- NdTiNbO6 (Pna21): r2SCANh (remark: 4f levels left out) computed energy gap including spin-orbit interaction 4.35 eV